triclinic cesium tin aluminum fluoride CsSnAlF<sub>6</sub> (space group P1, triclinic) was studied in r2SCAN (remark: doubtful), where its frequency of the lowest Γ-point optical mode (negative values denote imaginary frequencies) equals 26.26 cm⁻¹, its average ε<sub>∞</sub> equals 2.337 and its directionally averaged long-wavelength refractive index equals 1.529. monoclinic W<sub>2</sub>NbS<sub>4</sub>Te<sub>2</sub> (space group Cm, monoclinic) (at 3 GPa) was studied in rVV10, where its DOS near E<sub>F</sub> (about ±0.2 eV) equals 0.442 states/eV per atom. MnRu2Al (space group R-3m) was studied in r2SCAN, where its enthalpy of formation equals -0.50 eV per atom. Within TM, hexagonal indium gallium antimonide InGaSb (space group P6<sub>3</sub>/mmc, hexagonal) is found to have a DOS near E<sub>F</sub> (about ±0.4 eV) of 0.356 states/eV per atom. Within PET-MAD-S 1.6 (machine-learned potential), mohite (dicopper tin trisulfide) (at 6 GPa) is found to have a frequency of the lowest Γ-point optical mode (negative values denote imaginary frequencies) of 42.62 cm⁻¹. Within MACE-MPA-0 (machine-learned potential), monoclinic SrGeAs<sub>2</sub>O<sub>8</sub> (space group C2/m, monoclinic) is found to have a Hill shear modulus of 41.08 GPa, a Young's modulus (Voigt–Reuss–Hill average) of 100.8 GPa, an isotropic Poisson ratio (VRH) of 0.227, a polycrystalline longitudinal sound velocity of 5.165 km/s, a shear sound speed (polycrystalline) of 3.070 km/s and a Debye temperature from elastic wave velocities of 420.8 K. Within mBEEF, trigonal zirconium selenide Zr<sub>2</sub>Se (space group P-3m1, trigonal) (using the Zr<sub>2</sub>S cell parameters) is found to have a DOS near E<sub>F</sub> (about ±0.2 eV) of 0.330 states/eV per atom and a mean Fermi velocity ⟨v<sub>F</sub>⟩ of 3.283 10⁵ m/s. Within LDA, trigonal ZrMo<sub>2</sub>O<sub>8</sub> (zirconium molybdate) (space group P-3m1, trigonal) is found to have an enthalpy of formation of -2.69 eV per atom. Within mBEEF, tetragonal Mg-Au-Ag compound Mg<sub>2</sub>AuAg (space group P4/mmm, tetragonal) is found to have an enthalpy of formation of -0.55 eV per atom. PF3 (space group Ama2) was studied in BEEF-vdW (remark: without LO-TO splitting), where its highest-frequency Γ mode without LO–TO splitting equals 789 cm⁻¹. hexagonal potassium aluminum silicide KAlSi (space group P6<sub>3</sub>/mmc, hexagonal) was studied in LDA, where its Hill shear modulus equals 26.12 GPa, its Young's modulus (Voigt–Reuss–Hill average) equals 63.57 GPa, its elastic modulus C<sub>11</sub> equals 121.1 GPa, its elastic modulus C<sub>12</sub> equals 38.06 GPa and its elastic modulus C<sub>13</sub> equals 7.42 GPa. Pt3TeS3Se2 (space group Cm) was studied in r2SCAN+D3(BJ), where its frequency of the lowest Γ-point optical mode (negative values denote imaginary frequencies) equals 73.77 cm⁻¹. Within SOGGA11, HP3-silicon disulfide ((110) in-plane biaxial strain of -1.6%) is found to have a computed energy band gap of 3.51 eV. triclinic strontium yttrium fluoride SrYF<sub>5</sub> (space group P-1, triclinic) was studied in evGW0@PBEsol, where its computed energy band gap equals 9.72 eV. Within PBEsol, Y2NiZnSi2 (space group Pmm2) (at 2.5 GPa) (remark: doubtful: it relaxed to a cell whose proportions differ from the given one's by over 8%) is found to have a DOS near E<sub>F</sub> (about ±0.2 eV) of 0.609 states/eV per atom. Within PBEsol, trigonal Cs<sub>3</sub>F<sub>2</sub>Cl (space group P-3m1, trigonal) is found to have an electron effective mass m* of 0.40 m0. Within PBEsol, monoclinic MoAsP (space group C2/m, monoclinic) is found to have a DOS near E<sub>F</sub> (about ±0.2 eV) of 0.354 states/eV per atom, a Hill shear modulus of 100.5 GPa, a Young's modulus (Voigt–Reuss–Hill average) of 251.6 GPa, an isotropic Poisson ratio (VRH) of 0.251, a polycrystalline longitudinal sound velocity of 6.495 km/s and a shear sound speed (polycrystalline) of 3.744 km/s. tetragonal zirconium niobium tungsten germanide ZrNbW<sub>2</sub>Ge<sub>2</sub> (space group P4mm, tetragonal) was studied in r2SCAN, where its DOS near E<sub>F</sub> (about ±0.2 eV) equals 0.616 states/eV per atom, its unscreened plasma energy averaged over polarisation directions equals 4.330 eV, its intraband plasma energy for polarisation parallel to the basal plane equals 4.810 eV, its Drude plasma energy ħω_p along the c axis equals 3.159 eV, its product of resistivity and electron mean free path, averaged over directions equals 12.62 10⁻¹⁶ Ω m² and its in-plane ρλ product equals 10.56 10⁻¹⁶ Ω m². hexagonal InZr<sub>4</sub>O<sub>2</sub>Se (space group P-6m2, hexagonal) was studied in r2SCAN, where its mass density equals 7.271 g cm⁻³, its average nearest-neighbor distance ⟨d<sub>NN</sub>⟩ equals 2.451 Å, its lattice parameter a equals 3.420 Å, its c-axis length equals 13.32 Å and its O-site bond length averaged over the 6 nearest neighbours equals 2.292 Å. rhombohedral cesium rubidium lutetium iodide CsRb<sub>2</sub>LuI<sub>6</sub> (space group R3, rhombohedral) was studied in rev-vdW-DF2 (remark: doubtful), where its directional harmonic mean hole mass ⟨1/m<sub>h</sub>*⟩⁻¹ equals 1.031 m0. Within r2SCAN+D3(BJ)-ATM+SOC, Nb2GaC MAX phase (space group P63/mmc) (-1.5% biaxial strain in the (0001) plane) is found to have a computed energy band gap of 0.00 eV. Within rVV10, PbBrI (space group R-3m) (at 3 GPa) is found to have a V/N of 34.8 Å3/atom. Within HSE06, cubic Zr-Au-Cu-Sn compound ZrAuCuSn (space group F-43m, cubic) is found to have a DOS near E<sub>F</sub> (about ±0.2 eV) of 0.331 states/eV per atom. Nb2V3Fe (space group R-3m) (+3% biaxial strain in the (0001) plane) was studied in r2SCAN, where its frequency of the lowest Γ-point optical mode (negative values denote imaginary frequencies) equals 118.3 cm⁻¹. Within vdW-DF2, orthorhombic ordered Sn<sub>0.125</sub>Ge<sub>0.625</sub>Si<sub>0.25</sub> (space group Cmm2, orthorhombic) is found to have a DOS near E<sub>F</sub> (about ±0.2 eV) of 0.062 states/eV per atom. Within r2SCAN, rhombohedral gallium aluminum arsenide Ga<sub>6</sub>AlAs<sub>7</sub> (space group R3m, rhombohedral) is found to have a V/N of 22.8 Å3/atom. Within r2SCAN, YGaO3 (space group R-3c) (on the lattice of LaGaO3) (remark: without LO-TO splitting) is found to have a highest-frequency Γ mode without LO–TO splitting of 643 cm⁻¹. orthorhombic calcium magnesium carbide CaMg<sub>3</sub>C<sub>8</sub> (space group Immm, orthorhombic) was studied in AM05, where its computed energy band gap equals 1.93 eV. AgZnGaS3 (space group Cm) was studied in vdW-DF3-opt1, where its electron effective mass m* equals 0.13 m0. cubic Li-Zr-Pt-Ga compound LiZrPtGa (space group F-43m, cubic) was studied in r2SCAN+D3(BJ)-ATM, where its ε(0) equals 23.7. BaMg2P2O8 (space group P-3) was studied in optB88-vdW, where its V/N equals 15.4 Å3/atom. Hg2CuTi-type AlCoTi<sub>2</sub> was studied in TASK (remark: doubtful), where its DOS near E<sub>F</sub> (about ±0.2 eV) equals 0.632 states/eV per atom, its mean Fermi velocity ⟨v<sub>F</sub>⟩ equals 2.229 10⁵ m/s, its spin polarization near E<sub>F</sub> equals 87.20 % and its maximum site-projected spin moment equals 1.510 μB.